Computed values

Compound; lab value; Method; Modulus of elasticity in shear (isotropic) [GPa]; E (polycrystalline average) [GPa]; Polycrystalline Poisson's ratio ν; Elastic constant C11 [GPa]; Elastic constant C12 [GPa]; Elastic constant C13 [GPa]
chalcopyrite silver gallium disulfide; shear modulus 19 GPa, Young's modulus 52 GPa, Poisson's ratio 0.37, C11 87.9 GPa (chalcopyrite, Brillouin scattering), C12 58.4 GPa (tetragonal, single crystal, 298 K), C13 59.2 GPa (chalcopyrite, Brillouin scattering); rev-vdW-DF2; 18.5; 50.7; 0.369; 85.0; 57.5; 56.3